| Crystal | Symmetry | System | Method | Density of electronic states g(E) within roughly 0.2 eV on either side of the Fermi level [states/eV per atom] | Average Fermi velocity [10⁵ m/s] |
|---|---|---|---|---|---|
| PtTe | R-3m | (10-10)-plane biaxial strain: -3.6% | LDA | 0.475 | 8.119 |